Calculated properties

| crystal | symmetry | theory | result |
|---|---|---|---|
| Sc₁₁Mg₉Zn₄ | Cmmm | r2SCAN | scandium 3d occupation number per atom 2.1; scandium 3d band centre (filled states only, Fermi level at zero) -1.06 eV; zinc 3d occupation number per atom 9.9; zinc 3d band centre (filled states only, Fermi level at zero) -7.30 eV |
| Rb₂BiWO₄(PO₄) | Ibca | r²SCAN shifted to the HSE06 gap | direct absorption edge (α = 1 μm⁻¹) 5.47 eV; computed energy difference ΔE (absorption onset minus band gap) 0.18 eV; direct absorption edge (α = 10 μm⁻¹) 5.62 eV; direct absorption coefficient at 589 nm 0.00 per μm; photovoltaic efficiency limit of a 0.5 μm film from direct optical transitions 0.0 % |
| Cr₂MnC₂ | Cmcm | r2SCAN | maximum local spin magnetic moment μ_spin within a sphere 2.02 μ_B |
| RbMgAlH₆ | Imma | HSE06 | computed smallest direct gap 4.20 eV; computed energy gap including spin-orbit interaction 4.20 eV |
| Y₂ScHfP₄ | P2/m | r2SCAN | computed energy gap including spin-orbit interaction 0.00 eV |
| BaFe₂AsP | I4mm | r2SCAN | electric field gradient Vzz at As -0.74 ×10²¹ V/m²; ηQ(As) 0.97; absolute value of eQV_zz/h at the arsenic nucleus 5.60 MHz; highest zero-field quadrupole resonance frequency of the As nuclei 3.21 MHz; electric field gradient Vzz at P -0.39 ×10²¹ V/m²; ηQ(P) 0.54 |
| Pt₆AgZn₁₀ | P-31m | r2SCAN | R(450 nm) 55 %; R(550 nm) 64 %; R(633 nm) 76 %; R(650 nm) 78 % |
| defect chalcopyrite CdIn₂Se₄ | I-4 | r²SCAN+rVV10 shifted to the HSE06 gap | ordinary index no at 589 nm (E ⊥ c) 2.91; refractive index nc at 589 nm 2.93 |